DFT results

According to PBEsol, monoclinic Sn3Si3GeC3 [Cm, No. 8] has a volume of 16.8 Å³ per atom. At the PET-OMat-S (machine-learned potential) level, Sr4Zn [Pm-3m] shows a bulk modulus of 14 GPa.